First-principles data

Calculations on MoN (P63/mmc) with DFT-r2SCAN yield a temperature derivative of thermal pressure in the a direction at 300 K of 8.2 MPa/K, a b-axis thermal pressure coefficient at 300 K of 8.2 MPa/K and a ∂Pc/∂T at constant strain at 300 K of 6.9 MPa/K.
With r²SCAN+rVV10, we obtain for Zn2TeSe (I-42d) a temperature derivative of thermal pressure in the a direction at 300 K of 1.3 MPa/K, a b-axis thermal pressure coefficient at 300 K of 1.3 MPa/K and a ∂Pc/∂T at constant strain at 300 K of 1.4 MPa/K.
Calculations on tetragonal silica (SiO2) (I-42d) with DFT-r2SCAN yield a temperature derivative of thermal pressure in the a direction at 300 K of 0.61 MPa/K, a b-axis thermal pressure coefficient at 300 K of 0.61 MPa/K and a ∂Pc/∂T at constant strain at 300 K of -0.16 MPa/K.
Calculations on ZnS (P3m1) with DFT-r2SCAN yield a temperature derivative of thermal pressure in the a direction at 300 K of 1.4 MPa/K, a b-axis thermal pressure coefficient at 300 K of 1.4 MPa/K and a ∂Pc/∂T at constant strain at 300 K of 1.5 MPa/K.
With DFT-r2SCAN, we obtain for FeB-type zirconium monogermanide a temperature derivative of thermal pressure in the a direction at 300 K of 3.7 MPa/K, a b-axis thermal pressure coefficient at 300 K of 3.8 MPa/K and a ∂Pc/∂T at constant strain at 300 K of 3.4 MPa/K.
Calculations on BaY2PdO5 (P4/mbm) with DFT-r2SCAN yield a temperature derivative of thermal pressure in the a direction at 300 K of 5.4 MPa/K, a b-axis thermal pressure coefficient at 300 K of 5.4 MPa/K and a ∂Pc/∂T at constant strain at 300 K of 4.3 MPa/K.
With r²SCAN+rVV10, we obtain for 2H-tungsten diselenide a temperature derivative of thermal pressure in the a direction at 300 K of 1.7 MPa/K, a b-axis thermal pressure coefficient at 300 K of 1.7 MPa/K and a ∂Pc/∂T at constant strain at 300 K of 0.60 MPa/K.
With DFT-r2SCAN, we obtain for tetragonal WSi2 (I4/mmm) a temperature derivative of thermal pressure in the a direction at 300 K of 4.0 MPa/K, a b-axis thermal pressure coefficient at 300 K of 4.0 MPa/K and a ∂Pc/∂T at constant strain at 300 K of 5.2 MPa/K.
With DFT-r2SCAN, we obtain for Ba3W2O9 (R-3c) a temperature derivative of thermal pressure in the a direction at 300 K of 3.9 MPa/K, a b-axis thermal pressure coefficient at 300 K of 3.9 MPa/K and a ∂Pc/∂T at constant strain at 300 K of 4.2 MPa/K.
Calculations on orthorhombic SrPdIn2 (Cmcm) with DFT-r2SCAN yield a temperature derivative of thermal pressure in the a direction at 300 K of 3.2 MPa/K, a b-axis thermal pressure coefficient at 300 K of 2.4 MPa/K and a ∂Pc/∂T at constant strain at 300 K of 2.8 MPa/K.
With DFT-r2SCAN, we obtain for ThSi2-type yttrium disilicide a temperature derivative of thermal pressure in the a direction at 300 K of 4.7 MPa/K, a b-axis thermal pressure coefficient at 300 K of 4.7 MPa/K and a ∂Pc/∂T at constant strain at 300 K of 2.6 MPa/K.
With DFT-r2SCAN, we obtain for hexagonal ruthenium (Ru) (P6_3/mmc) a temperature derivative of thermal pressure in the a direction at 300 K of 8.5 MPa/K, a b-axis thermal pressure coefficient at 300 K of 8.5 MPa/K and a ∂Pc/∂T at constant strain at 300 K of 7.0 MPa/K.